Computed values

Within r2SCAN meta-GGA, rhombohedral Ir2AuSn4 (R-3m) is found to have an absorption cross section per particle volume (C_abs/V) for a small sphere immersed in water, 400 to 700 nm of 15 μm²/μm³ and an absorption cross section per particle volume (C_abs/V) for a small sphere immersed in water, 700 to 1350 nm of 6.5 μm²/μm³.
Within r2SCAN meta-GGA, Mg3AuAl3Si2 (P-62m) is found to have an absorption cross section per particle volume (C_abs/V) for a small sphere immersed in water, 400 to 700 nm of 7.5 μm²/μm³ and an absorption cross section per particle volume (C_abs/V) for a small sphere immersed in water, 700 to 1350 nm of 2.1 μm²/μm³.
Within r2SCAN meta-GGA, trigonal Mg6Au10Zn (P-31m) is found to have an absorption cross section per particle volume (C_abs/V) for a small sphere immersed in water, 400 to 700 nm of 15 μm²/μm³ and an absorption cross section per particle volume (C_abs/V) for a small sphere immersed in water, 700 to 1350 nm of 1.9 μm²/μm³.
hexagonal LaSi3 (P6_3/mmc) was studied in r2SCAN meta-GGA, where its absorption cross section per particle volume (C_abs/V) for a small sphere immersed in water, 400 to 700 nm equals 11 μm²/μm³ and its absorption cross section per particle volume (C_abs/V) for a small sphere immersed in water, 700 to 1350 nm equals 3.0 μm²/μm³.
monoclinic Pd2CuAu4 (C2/m) was studied in r2SCAN meta-GGA, where its absorption cross section per particle volume (C_abs/V) for a small sphere immersed in water, 400 to 700 nm equals 21 μm²/μm³ and its absorption cross section per particle volume (C_abs/V) for a small sphere immersed in water, 700 to 1350 nm equals 5.3 μm²/μm³.
rhombohedral BaIrCuZn (R3m) was studied in r2SCAN meta-GGA, where its absorption cross section per particle volume (C_abs/V) for a small sphere immersed in water, 400 to 700 nm equals 19 μm²/μm³ and its absorption cross section per particle volume (C_abs/V) for a small sphere immersed in water, 700 to 1350 nm equals 4.9 μm²/μm³.
hexagonal Sc3Ni2CuAl3 (P-62m) was studied in r2SCAN meta-GGA, where its absorption cross section per particle volume (C_abs/V) for a small sphere immersed in water, 400 to 700 nm equals 15 μm²/μm³ and its absorption cross section per particle volume (C_abs/V) for a small sphere immersed in water, 700 to 1350 nm equals 4.9 μm²/μm³.
Within r2SCAN meta-GGA, orthorhombic ScAuAl2 (Cmcm) is found to have an absorption cross section per particle volume (C_abs/V) for a small sphere immersed in water, 400 to 700 nm of 13 μm²/μm³ and an absorption cross section per particle volume (C_abs/V) for a small sphere immersed in water, 700 to 1350 nm of 4.0 μm²/μm³.
Within r2SCAN meta-GGA, orthorhombic ScNbB3 (Cmcm) is found to have an absorption cross section per particle volume (C_abs/V) for a small sphere immersed in water, 400 to 700 nm of 13 μm²/μm³ and an absorption cross section per particle volume (C_abs/V) for a small sphere immersed in water, 700 to 1350 nm of 6.9 μm²/μm³.
MgHfCo2 (P4/mmm) was studied in r2SCAN meta-GGA, where its absorption cross section per particle volume (C_abs/V) for a small sphere immersed in water, 400 to 700 nm equals 14 μm²/μm³ and its absorption cross section per particle volume (C_abs/V) for a small sphere immersed in water, 700 to 1350 nm equals 3.8 μm²/μm³.
Within r2SCAN meta-GGA, hexagonal Nb2GaN (P6_3/mmc) is found to have an absorption cross section per particle volume (C_abs/V) for a small sphere immersed in water, 400 to 700 nm of 9.2 μm²/μm³ and an absorption cross section per particle volume (C_abs/V) for a small sphere immersed in water, 700 to 1350 nm of 3.5 μm²/μm³.
orthorhombic SrMg5Si2 (Immm) was studied in r2SCAN meta-GGA, where its absorption cross section per particle volume (C_abs/V) for a small sphere immersed in water, 400 to 700 nm equals 10 μm²/μm³ and its absorption cross section per particle volume (C_abs/V) for a small sphere immersed in water, 700 to 1350 nm equals 4.1 μm²/μm³.
Within r2SCAN+rVV10, tetragonal LaScSb (P4/nmm) is found to have an absorption cross section per particle volume (C_abs/V) for a small sphere immersed in water, 400 to 700 nm of 15 μm²/μm³ and an absorption cross section per particle volume (C_abs/V) for a small sphere immersed in water, 700 to 1350 nm of 7.7 μm²/μm³.
Within r2SCAN meta-GGA, hexagonal Zr5RuSb3 (P6_3/mcm) is found to have an absorption cross section per particle volume (C_abs/V) for a small sphere immersed in water, 400 to 700 nm of 12 μm²/μm³ and an absorption cross section per particle volume (C_abs/V) for a small sphere immersed in water, 700 to 1350 nm of 4.9 μm²/μm³.
Within r2SCAN meta-GGA, tetragonal RhZnGe (P4/nmm) is found to have an absorption cross section per particle volume (C_abs/V) for a small sphere immersed in water, 400 to 700 nm of 16 μm²/μm³ and an absorption cross section per particle volume (C_abs/V) for a small sphere immersed in water, 700 to 1350 nm of 7.0 μm²/μm³.
Within r2SCAN meta-GGA, hexagonal Mg3Ru2RhSn3 (P-62m) is found to have an absorption cross section per particle volume (C_abs/V) for a small sphere immersed in water, 400 to 700 nm of 17 μm²/μm³ and an absorption cross section per particle volume (C_abs/V) for a small sphere immersed in water, 700 to 1350 nm of 6.9 μm²/μm³.
tetragonal VRh3Zn2 (P4/mmm) was studied in r2SCAN meta-GGA, where its absorption cross section per particle volume (C_abs/V) for a small sphere immersed in water, 400 to 700 nm equals 10 μm²/μm³ and its absorption cross section per particle volume (C_abs/V) for a small sphere immersed in water, 700 to 1350 nm equals 4.3 μm²/μm³.
tetragonal MnNi8 (I4/mmm) was studied in r2SCAN meta-GGA, where its absorption cross section per particle volume (C_abs/V) for a small sphere immersed in water, 400 to 700 nm equals 13 μm²/μm³ and its absorption cross section per particle volume (C_abs/V) for a small sphere immersed in water, 700 to 1350 nm equals 4.5 μm²/μm³.
Within r2SCAN meta-GGA, SrCu2Sb2 (P4/nmm) is found to have an absorption cross section per particle volume (C_abs/V) for a small sphere immersed in water, 400 to 700 nm of 12 μm²/μm³ and an absorption cross section per particle volume (C_abs/V) for a small sphere immersed in water, 700 to 1350 nm of 9.9 μm²/μm³.
tetragonal La4CeN5 (I4) was studied in r2SCAN meta-GGA, where its absorption cross section per particle volume (C_abs/V) for a small sphere immersed in water, 400 to 700 nm equals 10 μm²/μm³ and its absorption cross section per particle volume (C_abs/V) for a small sphere immersed in water, 700 to 1350 nm equals 11 μm²/μm³.
Within r2SCAN meta-GGA, orthorhombic Y3RuB7 (Cmcm) is found to have an absorption cross section per particle volume (C_abs/V) for a small sphere immersed in water, 400 to 700 nm of 11 μm²/μm³ and an absorption cross section per particle volume (C_abs/V) for a small sphere immersed in water, 700 to 1350 nm of 4.8 μm²/μm³.
Within r2SCAN meta-GGA, hexagonal PrRhSn (P-62m) is found to have an absorption cross section per particle volume (C_abs/V) for a small sphere immersed in water, 400 to 700 nm of 12 μm²/μm³ and an absorption cross section per particle volume (C_abs/V) for a small sphere immersed in water, 700 to 1350 nm of 5.7 μm²/μm³.
rhombohedral Pd3PtAl3Ge (R3) was studied in r2SCAN meta-GGA, where its absorption cross section per particle volume (C_abs/V) for a small sphere immersed in water, 400 to 700 nm equals 14 μm²/μm³ and its absorption cross section per particle volume (C_abs/V) for a small sphere immersed in water, 700 to 1350 nm equals 4.2 μm²/μm³.
Within r2SCAN meta-GGA, CuAg7 (R-3m) is found to have an absorption cross section per particle volume (C_abs/V) for a small sphere immersed in water, 400 to 700 nm of 50 μm²/μm³ and an absorption cross section per particle volume (C_abs/V) for a small sphere immersed in water, 700 to 1350 nm of 0.41 μm²/μm³.